| Crystal | Space group | System | Theory | Remark | Result |
|---|---|---|---|---|---|
| AlCd₂LiSe₄ | I4̄, no. 82 | lead-on-aluminum substitution (Pb_Al), on 1 of 5 sublattice sites | r2SCAN meta-GGA | - | lattice parameter a 5.933 angstrom; unit-cell parameter c 11.98 angstrom; mean distance between the dopant and its 4 nearest neighbours 2.788 angstrom; ΔV_atom/V_atom 2.579 % |
| Au₄Ga₂Y₃(010) surface | C2/m, no. 12 | t_film = 9.0 Å | HSE12s | - | WF 4.00 eV |
| Ag₂Al₂Sr | P4/nmm, no. 129 | - | PET-OMat-S (machine-learned potential) | - | bulk modulus B 55 GPa |
| AuBa₂Cu(110) surface | Amm2, no. 38 | t_film = 9.7 Å | r2SCAN meta-GGA | - | calculated energy band gap 0.00 eV |
| O₆S₂SeYb₆ | P3̄1m, no. 162 | - | HSE06 hybrid DFT | - | optical absorption threshold at 10 per micron 5.538 eV; reflectance at 589 nm 13.80 %; optical constant n at 589 nm 2.182; optical extinction coefficient at a wavelength of 589 nm 0.000; optical constant n at 193 nm 2.748; optical extinction coefficient at a wavelength of 193 nm 0.770 |
| CuPt(001) surface | I4₁/amd, no. 141 | t_film = 3.8 Å | r2SCAN meta-GGA | - | WF 5.34 eV |
| K₂N₄TiW | I4̄, no. 82 | neutral antisite titanium on the tungsten sublattice (Ti_W), cell size N_atoms = 40 | GGA-PBEsol | doubtful: the moment doesn't fit the electron count, so bands are partly filled on this k-mesh | total spin magnetic moment of the cell 1.852 μ_B; highest spin magnetic moment among all atomic sites 0.211 μ_B |
| Ba₆N₆OOs₂ | R3̄, no. 148 | neutral native oxygen interstitial (Oᵢ), cell size N_atoms = 30 | HSE06 hybrid DFT | - | total spin magnetic moment of the cell 4 μ_B; highest spin magnetic moment among all atomic sites 0.433 μ_B |
| Zr3PdNi3As4 | Pm | neutral As vacancy (next to 2 Ni, 2 Pd and 3 Zr), 33-atom cell, from the pure elements | r2SCAN+rVV10 | doubtful: it includes the strain energy of another functional's geometry | formation energy E_f 3.33 eV |
| SnTe₄Y₄ | C2/m, no. 12 | - | HSE06 hybrid DFT | - | calculated energy band gap 0.00 eV |
| AuBiTe(001) surface | P2₁3, no. 198 | t_film = 10.3 Å | GGA-PBEsol | - | near-Fermi-level density of states (DOS, window half-width ≈ 0.2 eV) 0.375 states/eV per atom |
| F₅KN₂O₂S | P2₁/m, no. 11 | phosphorus-on-sulfur substitution (P_S), on 1 of 4 sublattice sites | DD-r2SCANH | - | calculated E_gap (HOMO-LUMO) 5.691 eV; total spin magnetic moment of the cell 1 μ_B; highest spin magnetic moment among all atomic sites 0.470 μ_B |
| GaInSSe₂ | R3m, no. 160 | 2D sheet, 1L | HSE06+D3(BJ) | doubtful | electron affinity (EA) 3.82 eV |
| Li3CuAgO4 | Cm | - | GGA-PBEsol | - | total magnetic moment per atom 0.06 μB/atom |
| GeLi₂PbS₂Se₂ | P2, no. 3 | - | PET-OMat-S (machine-learned potential) | - | formation enthalpy -0.78 eV atom⁻¹ |
| Ba₈Pt₃S | R3̄m, no. 166 | - | DFT-LDA | - | near-Fermi-level density of states (DOS, window half-width ≈ 0.4 eV) 0.736 states/eV per atom |